First-principles data

compound	case	theory	remark	result
gaseous Ni(CO)2(SMe2)	name: dicarbonyl(dimethyl sulfide)nickel	PBE0-D3(BJ)//ωB97X-D3(BJ)	not checked against measurements; the double hybrid and the other functionals disagree	VIE 7.27 eV; adiabatic ionisation energy 6.73 eV
gaseous TiCl(NMe2)	name: chloro(dimethylamido)titanium	r2SCAN-D4//ωB97X-D3(BJ)	not checked against measurements	VIE 6.82 eV; adiabatic ionisation energy 6.66 eV; EA_v 0.46 eV
gaseous Bi(OtBu)	name: (tert-butoxo)bismuth	B2GP-PLYP-D3(BJ)//ωB97X-D3(BJ)	not checked against measurements	VIE 7.24 eV; adiabatic ionisation energy 7.21 eV; EA_v 0.97 eV; EA_adiab 1.19 eV; vertical photodetachment energy of the anion 1.19 eV
gaseous MnO(OH)2	name: dihydroxooxomanganese	ωB97M-V//ωB97X-D3(BJ)	not checked against measurements; spin-contaminated	VIE 10.28 eV; vertical photodetachment energy of the anion 3.20 eV
gaseous Co(SiCl3)(CO)3	name: tricarbonyl(trichlorosilyl)cobalt	r2SCAN-D4//ωB97X-D3(BJ)	not checked against measurements; the double hybrid and the other functionals disagree	VIE 8.58 eV; adiabatic ionisation energy 7.91 eV; EA_adiab 3.03 eV; vertical photodetachment energy of the anion 3.63 eV
gaseous MnOF2	name: difluorooxomanganese	r2SCAN-D4//ωB97X-D3(BJ)	not checked against measurements	VIE 11.12 eV; adiabatic ionisation energy 10.94 eV; EA_adiab 2.54 eV; vertical photodetachment energy of the anion 3.34 eV
gaseous SiH2F2	name: difluorosilane	r2SCAN-D4//ωB97X-D3(BJ)	this method's mean absolute error is over its lab check's limit	VIE 12.40 eV
gaseous Ir(C4H6)	name: (butadiene)iridium	B2GP-PLYP-D3(BJ)//ωB97X-D3(BJ)	not checked against measurements	VIE 6.40 eV; adiabatic ionisation energy 6.18 eV; EA_v 0.52 eV; EA_adiab 1.18 eV; vertical photodetachment energy of the anion 1.26 eV
gaseous SbCl2(NCO)	name: dichloro(isocyanato)antimony	PBE0-D3(BJ)//ωB97X-D3(BJ)	not checked against measurements	VIE 10.69 eV; adiabatic ionisation energy 10.09 eV; EA_v 0.55 eV; EA_adiab 1.97 eV; vertical photodetachment energy of the anion 3.58 eV
gaseous MoCl4(OtBu)	name: (tert-butoxo)tetrachloromolybdenum	ωB97M-V//ωB97X-D3(BJ)	not checked against measurements; far from the other functionals	VIE 8.93 eV
gaseous BHI	name: hydridoiodoboron	ωB97M-V//ωB97X-D3(BJ)	not checked against measurements	VIE 8.19 eV; EA_adiab 1.23 eV; vertical photodetachment energy of the anion 1.95 eV
gaseous TaOF2	name: difluorooxotantalum	CCSD(T)//ωB97X-D3(BJ)	not checked against measurements	VIE 9.45 eV; adiabatic ionisation energy 8.97 eV; EA_v 1.84 eV; EA_adiab 1.89 eV; vertical photodetachment energy of the anion 1.94 eV
gaseous Ru(PMe3)	name: (trimethylphosphine)ruthenium	PBE0-D3(BJ)//ωB97X-D3(BJ)	not checked against measurements	VIE 5.63 eV; adiabatic ionisation energy 5.45 eV; EA_v 0.40 eV; EA_adiab 0.50 eV; vertical photodetachment energy of the anion 0.36 eV
gaseous XeF3	name: xenon trifluoride	ωB97M-V//ωB97X-D3(BJ)	not checked against measurements; spin-contaminated	VIE 12.26 eV
gaseous MoCl2(CO)3	name: tricarbonyldichloromolybdenum	ωB97M-V//ωB97X-D3(BJ)	not checked against measurements; a ground state's spin is unsure	VIE 8.77 eV; adiabatic ionisation energy 8.02 eV; EA_v 2.30 eV; EA_adiab 3.15 eV
gaseous GeF4(PH3)	name: tetrafluoro(phosphine)germanium	B2GP-PLYP-D3(BJ)//ωB97X-D3(BJ)	not checked against measurements	VIE 11.59 eV; adiabatic ionization potential (cation consists of loosely bound fragments) 9.51 eV; EA (adiabatic, anion made up of loosely associated fragments) 1.44 eV; VDE of the anionic complex of weakly interacting fragments 3.84 eV
gaseous PtBr2	name: platinum dibromide	ωB97M-V//ωB97X-D3(BJ)	not checked against measurements	VIE 10.10 eV; EA_v 3.53 eV; EA_adiab 3.68 eV; vertical photodetachment energy of the anion 3.80 eV
gaseous Mo(N2)	name: (dinitrogen)molybdenum	B2GP-PLYP-D3(BJ)//ωB97X-D3(BJ)	-	VIE 6.92 eV
gaseous Rh(OH)3	name: trihydroxorhodium	r2SCAN-D4//ωB97X-D3(BJ)	not checked against measurements	VIE 8.95 eV; adiabatic ionisation energy 8.77 eV; EA_v 0.67 eV; EA_adiab 1.80 eV; vertical photodetachment energy of the anion 2.49 eV
gaseous CHI3	name: triiodomethane	CCSD(T)//ωB97X-D3(BJ)	-	VIE 9.11 eV
gaseous SnH3(tBu)	name: (tert-butyl)trihydridotin	ωB97M-V//ωB97X-D3(BJ)	not checked against measurements	VIE 9.17 eV; adiabatic ionisation energy 8.20 eV
gaseous TiF(NMe2)	name: (dimethylamido)fluorotitanium	CCSD(T)//ωB97X-D3(BJ)	not checked against measurements	VIE 6.67 eV; adiabatic ionisation energy 6.53 eV
gaseous RuOCl3	name: trichlorooxoruthenium	CCSD(T)//ωB97X-D3(BJ)	not checked against measurements	VIE 9.90 eV; adiabatic ionisation energy 9.76 eV; EA_v 3.49 eV; EA_adiab 3.91 eV; vertical photodetachment energy of the anion 4.04 eV
gaseous InMe3(PH3)	name: trimethyl(phosphine)indium	r2SCAN-D4//ωB97X-D3(BJ)	not checked against measurements	VIE 8.16 eV; adiabatic ionisation energy 7.32 eV; EA (adiabatic, anion made up of loosely associated fragments) 0.14 eV; VDE of the anionic complex of weakly interacting fragments 1.09 eV